free-standing ($\bar{1}$11) slab of monoclinic (P21/c) Hf$_{0.5}$Zr$_{0.5}$O$_2$ with 6 cation layers, Hf and Zr in alternate planes, bare, doped with 1 Mg for Hf and 1 O vacancy per 44 Å² cell, dopants in the middle layers / r2SCAN+rVV10 (remark: not checked against measurements) / average ECN of Mg 5.8 / mean Mg bond distance 2.126 Å / mean QTAIM charge of Mg 1.70 e / shortest Mg–vacancy distance d(Mg–V_O) 2.21 Å / bond-vector change averaged over bonds far from the dopants 0.04 Å